Calculated properties

When the reaction SiHCl(g) → SiHCl* (addition to dangling bonds; the Si atom bridges the two sites) at the two atoms of the upper terrace's last dimer (bare Si and bare Si) on otherwise H-terminated Si(001)-(2×1) with rebonded SB steps (4.73 nm² cell) is calculated with rev-vdW-DF2//r²SCAN+rVV10 (remark: not checked against measurements), the energy change on going from the separated reactants to the product is -2.96 eV.

When the fragmentation of Ru(101̄5)-bound BN(C(CH₃)(NCH₃))(CH₃) into adsorbed atomic boron and adsorbed N,N'-dimethylacetamidinate (Me-amd) (Me-amd: N,N'-dimethylacetamidinate) is calculated with r²SCAN+rVV10//rev-vdW-DF2 (remark: not checked against measurements), the reaction energy for separately adsorbed reactants and products is -0.11 eV.